Simulation summary

| formula | case | theory | result |
|---|---|---|---|
| reactant-complex minimum on the gas-phase potential energy surface for the oxidative addition Co(CH$_{2}$CHCH$_{2}$)(CO)$_{2}$ + Si$_{2}$H$_{6}$ → Co(CH$_{2}$CHCH$_{2}$)(SiH$_{3}$)$_{2}$(CO)$_{2}$ | singlet | ωB97X-D3(BJ) | S − ΣS(free reactants) at 298 K, 1 bar -168.7 J/(mol K); Co–H bond length (additional bond between the reactants) 1.51 Å; Mayer bond index of the additional Co–H bond joining the two reactants 0.50; sum of Hirshfeld charges on the atoms of the first reactant 0.09 e |
| product-side complex on the gas-phase pathway from MoCl$_{5}$ + SiH(NH$_{2}$)$_{3}$ to MoHCl$_{4}$ + SiCl(NH$_{2}$)$_{3}$ | doublet; second reactant: a molecular model of a hydride on nitride; surface modeled: silicon nitride | ωB97X-D3(BJ) | S − ΣS(free reactants) at 298 K, 1 bar -180.3 J/(mol K); Mo–N bond length (additional bond between the reactants) 2.33 Å; Mayer bond index of the additional Mo–N bond joining the two reactants 0.43; sum of Hirshfeld charges on the atoms of the first reactant -0.26 e; N$_{α}$ − N$_{β}$ on the first reactant fragment 1.01 |
| ligand-transfer intermediate in the gas-phase reaction SiBr$_{4}$ + AlH$_{3}$ → SiHBr$_{3}$ + AlH$_{2}$Br | singlet, with both the old and the new bonds | ωB97X-D3(BJ) | S − ΣS(free reactants) at 298 K, 1 bar -134.2 J/(mol K); Si–Al bond length (additional bond between the reactants) 2.91 Å; Mayer bond index of the additional Si–Al bond joining the two reactants 0.17; sum of Hirshfeld charges on the atoms of the first reactant 0.02 e |
| an intermediate of the gas-phase ligand exchange Rh(CH2CHCH2)3 + BCl3 → Rh(CH2CHCH2)2Cl + BCl2CH2CHCH2 | singlet, with both the old and the new bonds | ωB97X-D3(BJ) | S − ΣS(free reactants) at 298 K, 1 bar -183.9 J/(mol K); sum of Hirshfeld charges on the atoms of the first reactant 0.40 e |